Calculated properties

C5Br8F4N2O (C2/c) was studied in HSE06, where its theoretical band gap equals 3.97 eV. Pb2CdSnS4 (P4mm) (+1.5% biaxial strain in the (001) plane, other dimensions held) was studied in r²SCAN (remark: doubtful: the gap is so narrow that the bands may be crossed or inverted), where its theoretical band gap equals 0.13 eV. Ti2MoC2 (P-6m2) was studied in HSE12, where its theoretical band gap equals 0.00 eV. Within r²SCAN, HfW2VO8 (C222) (on the lattice of HfTi2VO8) is found to have a theoretical band gap of 0.00 eV. Within GW (G0W0 from HSE06), C2H4N4 (P21/c) (at a pressure of 0.5 GPa) is found to have a theoretical band gap of 7.89 eV. Within WC, Cd5S2Se3 (I4/mmm) is found to have a theoretical band gap of 0.00 eV. Within r2SCAN+rVV10, CoSc2O (R-3m) (under uniaxial strain of -2% in the [0001] direction) is found to have a theoretical band gap of 0.00 eV. Within HSE06+D3, ZrTeSe4 (C2/m) (biaxially strained by +1.5% in the (100) plane) is found to have a theoretical band gap of 1.00 eV.